We ran PBEsol on the (10-10) surface of Sr6PtBi2 (P-62m) (22.9 Å film) and found that its workfunction is 2.58 eV.

We ran HSE06 on the (010) facet of La₃Pd₃Ge (No. 44) (slab thickness = 4.3 Å) and found that its workfunction is 2.99 eV.

We ran PBEsol on the (001) facet of V₂TiO₅ (No. 63) (slab thickness = 14.6 Å) and found that its workfunction is 3.83 eV.

We ran PBEsol on a two-dimensional (2D) nanosheet of OsTlOCl₄ and found that its workfunction is 6.31 eV.

We ran PBEsol on the (100) surface of LaPd2Ga2 (P4/nmm) (6.6 Å film) and found that its workfunction is 3.82 eV.

When the (101) facet of Rh₂NiAl₃ (No. 123) (slab thickness = 11.2 Å) is calculated with PBEsol, the workfunction is 4.07 eV.

We ran HSE12s on a film with its surfaces parallel to the (001) planes of HfNb₂Ge (thickness ≈ 8 Å, indices referred to the ordered cell, Ta substituted for the outermost Nb) and found that its workfunction is 4.42 eV.

We ran PBEsol on the (001) facet of Ti₂Ga (No. 63) (slab thickness = 4.5 Å) and found that its workfunction is 4.48 eV.